Calculated properties

formula & space group & functional & result \\
\hline
CaTiPt2Al & I-4m2 & r2SCAN meta-GGA & modulus of the titanium nuclear quadrupole coupling e²Qq/h 9.35 MHz; highest NQR transition frequency for Ti 2.00 MHz; aluminum electric field gradient (V$_{zz}$) 0.95 ×10²¹ V/m²; quadrupole asymmetry parameter for aluminum 0.00; modulus of the aluminum nuclear quadrupole coupling e²Qq/h 3.36 MHz; highest NQR transition frequency for Al 1.01 MHz \\
C$_{22}$H$_{34}$Cu$_2$I$_2$O$_4$S$_4$ & #12 & r2SCAN+rVV10 & modulus of the oxygen nuclear quadrupole coupling e²Qq/h 11.8 MHz; highest NQR transition frequency for O 3.16 MHz; sulfur electric field gradient (V$_{zz}$) -21.6 ×10²¹ V/m²; quadrupole asymmetry parameter for sulfur 0.66; modulus of the sulfur nuclear quadrupole coupling e²Qq/h 36.3 MHz; highest NQR transition frequency for S 19.4 MHz \\
Na2Mn2TaSe6 & C2/m & r2SCAN meta-GGA & modulus of the manganese nuclear quadrupole coupling e²Qq/h 10.5 MHz; highest NQR transition frequency for Mn 3.04 MHz; tantalum electric field gradient (V$_{zz}$) 7.26 ×10²¹ V/m²; quadrupole asymmetry parameter for tantalum 0.78; modulus of the tantalum nuclear quadrupole coupling e²Qq/h 557 MHz; highest NQR transition frequency for Ta 112 MHz \\
Sr$_2$TiRh$_4$As$_3$ & #115 & r2SCAN meta-GGA & modulus of the titanium nuclear quadrupole coupling e²Qq/h 9.30 MHz; highest NQR transition frequency for Ti 1.99 MHz \\
Y$_2$FeAlC & #123 & r2SCAN meta-GGA & modulus of the aluminum nuclear quadrupole coupling e²Qq/h 0.667 MHz; highest NQR transition frequency for Al 0.200 MHz; carbon electric field gradient (V$_{zz}$) -1.99 ×10²¹ V/m²; quadrupole asymmetry parameter for carbon 0.00 \\
BaNiAuP & #129 & r2SCAN meta-GGA & modulus of the nickel nuclear quadrupole coupling e²Qq/h 2.31 MHz; highest NQR transition frequency for Ni 1.16 MHz; phosphorus electric field gradient (V$_{zz}$) 0.49 ×10²¹ V/m²; quadrupole asymmetry parameter for phosphorus 0.00 \\
NaAgAl$_2$S$_4$ & #121 & r2SCAN meta-GGA & modulus of the sulfur nuclear quadrupole coupling e²Qq/h 15.8 MHz; highest NQR transition frequency for S 8.14 MHz \\
ThOs$_2$B$_2$ & #70 & r2SCAN meta-GGA & modulus of the boron nuclear quadrupole coupling e²Qq/h 1.16 MHz; highest NQR transition frequency for B 0.649 MHz \\
La2Co3NiP4 & P-4m2 & r2SCAN meta-GGA & modulus of the nickel nuclear quadrupole coupling e²Qq/h 12.8 MHz; highest NQR transition frequency for Ni 6.39 MHz \\
SrGdAuTe3 & Cmcm & r2SCAN+rVV10 & modulus of the gadolinium nuclear quadrupole coupling e²Qq/h 132 MHz; highest NQR transition frequency for Gd 75.0 MHz \\
Zr$_3$NiRhAuZn$_3$ & #174 & r2SCAN meta-GGA & modulus of the nickel nuclear quadrupole coupling e²Qq/h 23.5 MHz; highest NQR transition frequency for Ni 11.8 MHz; rhodium electric field gradient (V$_{zz}$) 15.7 ×10²¹ V/m²; quadrupole asymmetry parameter for rhodium 0.00; zinc electric field gradient (V$_{zz}$) 2.58 ×10²¹ V/m²; quadrupole asymmetry parameter for zinc 0.95 \\
C$_{24}$H$_{18}$CuN$_2$O$_8$ & #2 & r2SCAN+rVV10 & modulus of the copper nuclear quadrupole coupling e²Qq/h 47.3 MHz; highest NQR transition frequency for Cu 24.0 MHz \\
AgCrZrS$_4$ & #10 & r2SCAN meta-GGA & modulus of the zirconium nuclear quadrupole coupling e²Qq/h 6.56 MHz; highest NQR transition frequency for Zr 1.79 MHz \\
La3ZnAlS7 & P63 & r2SCAN meta-GGA & modulus of the zinc nuclear quadrupole coupling e²Qq/h 47.6 MHz; highest NQR transition frequency for Zn 14.3 MHz; aluminum electric field gradient (V$_{zz}$) -0.41 ×10²¹ V/m²; quadrupole asymmetry parameter for aluminum 0.00; modulus of the aluminum nuclear quadrupole coupling e²Qq/h 1.44 MHz; highest NQR transition frequency for Al 0.432 MHz \\